First-principles data

Formula & Case & Functional & Remark & Domain wall energy per unit area [mJ/m²] & Barrier per unit wall area for the whole wall to advance one step, oxygen through the cation plane [mJ/m²] \\
\hline
180° domain wall on (100) in polar orthorhombic (Pca21) HfO$_2$ & with the tetragonal pattern reversed and the polar layers in register, strained across the polar axis by 0% along a and -1.5% along b & LDA on r2SCAN+rVV10 geometries & not checked against measurements & 225.6 & 46.9 \\